Computed values

Q: What does r2SCAN give for Au1 Se3 Sr1 Y1 (space group Cmcm)?
A: The hole mass (harmonic mean over directions) is 0.423 m_e and the highest zone-centre vibration of the computed cell is 190.4 cm⁻¹.

Q: What does PBEsol give for ScInN2 (space group Pmn21)?
A: The hole mass (harmonic mean over directions) is 1.094 m_e, the shear modulus (Hill average) is 45.95 GPa, the Young's modulus (Hill average) is 124.4 GPa, the Poisson's ratio (Hill average) is 0.353 and the longitudinal speed of sound in a polycrystal is 6.201 km/s.

Task: estimate the LDA result for Ge1 Pb4 Se2 Te3 (space group R3m) (remark: doubtful).
Answer: hole mass (harmonic mean over directions) 0.111 m_e

Q: What does HSE06 give for Na1 S1 Tl1 (space group P4/nmm) (remark: doubtful)?
A: The hole mass (harmonic mean over directions) is 1.411 m_e.

Q: What does BEEF-vdW give for Mg1 O4 Sc2 (space group Imma) (remark: doubtful)?
A: The hole mass (harmonic mean over directions) is 3.180 m_e.

Q: What does PBEsol give for Mg1 Se3 Zn2 (space group P31m)?
A: The hole mass (harmonic mean over directions) is 0.337 m_e, the shear modulus (Hill average) is 21.68 GPa, the Young's modulus (Hill average) is 57.82 GPa, the elastic constant C11 is 88.34 GPa and the elastic constant C12 is 45.59 GPa.

Q: What does LDA give for Cd1 Cu2 S2 Se2 Si1 (space group Fmm2)?
A: The hole mass (harmonic mean over directions) is 0.391 m_e.

Task: estimate the PBEsol result for As1 Lu2 O8 V1 (space group I-4m2) (remark: doubtful).
Answer: hole mass (harmonic mean over directions) 5.599 m_e